{"formula": "Mg₅Tl₂Ga", "sg": "I4/mcm, no. 140", "xc": "r²SCAN", "ratio of the second-greatest to the greatest of the three principal plasma energies": 0.93, "share of sunlight that a flat surface absorbs [%]": 17, "transmittance of daylight through a film 10 nm thick [%]": 19, "plasmonic quality −ε1/ε2 at 532 nm": 1.48, "reflectance at 532 nm [%]": 79, "contrast of the reflectance between polarisations at 532 nm [points]": 3}
{"formula": "ordered Rb₀.₂₅K₀.₇₅Si₂", "sg": "P6/mmm, no. 191", "xc": "r²SCAN", "formation energy [eV per atom]": 0.03}
{"formula": "Cu2TiTa3O11", "sg": "Cc", "xc": "r²SCAN+U", "formation energy [eV per atom]": -2.64}
{"formula": "Sn3Ge4Si", "sg": "P-43m", "case": "temperature: 300", "xc": "r²SCAN+rVV10", "lattice thermal conductivity in its best direction at 300 K by the Boltzmann equation in r2SCAN [W/(m K)]": 26.42, "mean lattice thermal conductivity with one isotope of each element at 300 K by the Boltzmann equation in r2SCAN [W/(m K)]": 28.94, "share of the heat-carrying phonons' scattering that is by four-phonon collisions at 300 K by the Boltzmann equation in r2SCAN [%]": 11.3, "free path beyond which half of the heat is carried at 300 K by the Boltzmann equation in r2SCAN [nm]": 359.6, "lattice thermal conductivity along a at 300 K by the Boltzmann equation in r2SCAN [W/(m K)]": 26.42, "lattice thermal conductivity along b at 300 K by the Boltzmann equation in r2SCAN [W/(m K)]": 26.42}
{"formula": "Ta2O3Br3", "sg": "Amm2", "xc": "HSE", "formation energy [eV per atom]": -2.04}
{"formula": "ordered In₀.₅Al₀.₅N", "sg": "Pna2₁, no. 33", "xc": "HSE", "theoretical band gap [eV]": 2.81, "expt.": "In0.5Al0.5N (alloy, wurtzite, P63mc): optical gap 2.56 eV (film, sputtered on sapphire, degenerate n-type 10^20-10^21 cm-3, Burstein-Moss shifted)"}
{"formula": "HgAl₂SiAs₄", "sg": "I-42m, no. 121", "xc": "HSE", "volume [Å³ per atom]": 23.4}
{"formula": "Zn3MnO4", "sg": "Pmn21", "xc": "r²SCAN+U", "remark": "the magnetic order is undecided", "magnetic moment [μB per atom]": 0.62}
{"formula": "Sb₂SiO₅", "sg": "Cmc2₁, no. 36", "xc": "r²SCANh", "theoretical band gap [eV]": 4.38}
{"formula": "TiMoN₂", "sg": "Pmmn, no. 59", "xc": "r²SCAN", "magnetic moment [μB per atom]": 0.00}
{"formula": "W₂MoO₉", "sg": "P2, no. 3", "xc": "HSE", "formation energy [eV per atom]": -2.02}
{"formula": "Ta₂Nb₆O", "sg": "I4/mmm, no. 139", "xc": "r²SCAN", "volume [Å³ per atom]": 16.9}
{"formula": "Zn₇O₆S", "sg": "R3, no. 146", "xc": "an optimally tuned hybrid (PBE-based, with a spin-orbit correction)", "theoretical excess of the least direct gap over the band gap, by the optimally tuned hybrid [eV]": 0.00}
{"formula": "NiO₂", "sg": "Fd-3m, no. 227", "xc": "r²SCAN+U+rVV10", "density [g/cm³]": 5.09, "energy above competing phases [meV/atom]": 162}
{"formula": "Mg₃Cd₅SbN", "sg": "Cm, no. 8", "xc": "r²SCAN", "volume [Å³ per atom]": 19.2}
{"formula": "YWB₄", "sg": "Pbam, no. 55", "case": "(2 1 1)-oriented surface", "xc": "r²SCAN+rVV10", "surface energy [J/m²]": 2.75}
{"formula": "rock-salt GaN", "xc": "r²SCANh", "magnetic moment [μB per atom]": 0.00}
{"formula": "β-MgH₂", "sg": "Pa-3, no. 205", "xc": "r²SCAN", "theoretical least direct gap [eV]": 3.91}
{"formula": "Bi₂TeS₂", "sg": "R3m, no. 160", "xc": "HSE", "theoretical least direct gap [eV]": 1.15}
{"formula": "Ag₆GeO₄(SO₄)", "sg": "I4₁/amd, no. 141", "xc": "r²SCAN", "remark": "only rough, in a semimetal", "ratio of the second-greatest to the greatest of the three principal plasma energies": 0.99}
{"formula": "PbCuScS₃", "sg": "Cmcm, no. 63", "xc": "r²SCAN", "formation energy [eV per atom]": -1.22}
{"formula": "Pd2PoTe", "sg": "P-6m2", "xc": "r²SCAN with the coupling to phonons", "Sommerfeld coefficient γ in r2SCAN [mJ/(mol K²)]": 9.04}
{"formula": "KGaAl₆", "sg": "R-3m, no. 166", "xc": "r²SCAN", "volume [Å³ per atom]": 23.4}
{"formula": "Na₃BSe₃", "sg": "P2₁/c, no. 14", "xc": "HSE", "magnetic moment [μB per atom]": 0.00}